Computed values

## triclinic Sn$_{15}$In$_{31}$NbSbTe$_{16}$ [#1]
r2SCAN+rVV10 results
D$_{calc}$: 5.51 g/cm^3
energy relative to the most stable decomposition products: 63 meV atom⁻¹
cohesive energy (E$_{coh}$): 3.04 eV/atom
Fermi-level density of states: 0.02 per eV per atom

## hexagonal molybdenum oxide (MoO$_{3}$) [#176], (11$\bar{2}$0) surface
r2SCAN+U+rVV10 results
surface energy per unit area: 0.44 J/m²